First-principles data

- alpha-Ge, V$_\text{Ge}$-S$_\text{Ge}$ associate, overall spin moment 0 μB when the defect charge is 0, 1 μB when it is -1: HSE06 (remark: the spin is unsure; depends on the cell's size) transition level above valence band (0/-1) 0.27 eV, transition level below conduction band (0/-1) 0.52 eV
- zinc-blende AlAs [F-43m], O on As's site next to a vacancy of Al, charge -2, atom: Al with 1 O at 1.91 Å and 3 As at 2.48 to 2.52 Å, 1.9 Å from the defect: HSE06 ΔSCF on r2SCAN geometries (remark: such values missed their lab check, which had only other elements; one k-point can split like atoms by about 0.3 eV) core-level Al 2p binding-energy shift (relative to the perfect crystal) 0.49 eV